First-principles data

Crystal  Symmetry  Functional  Ga-projected mean phonon frequency [cm-1]  Al-projected mean phonon frequency [cm-1]  O-projected mean phonon frequency [cm-1]
GaAlO3  Pna21  r²SCAN  237  446  507